Computed values

- Hf<sub>3</sub>BN<sub>2</sub> (No. 71): r²SCAN computed band gap 0.00 eV
- chalcopyrite LiAlTe<sub>2</sub>: G0W0 with spin-orbit coupling computed band gap 3.52 eV
- AgInGeSe<sub>4</sub> (No. 82): HSE computed band gap 1.91 eV; vs experiment: AgInGeSe4 (tetragonal): band gap = 1.58 eV
- TlAs (No. 2): r2SCAN+rVV10 computed band gap 0.00 eV
- Mn<sub>15</sub>SnO<sub>4</sub>F<sub>24</sub> (No. 8): r2SCAN+U computed band gap 3.22 eV
- Ba<sub>3</sub>LaS<sub>4</sub> (No. 13): r2SCAN+rVV10 computed band gap 0.00 eV
- LaMgI<sub>5</sub> (No. 63): HSE computed band gap 2.65 eV
- CrGeO<sub>4</sub> (No. 109): HSE computed band gap 1.11 eV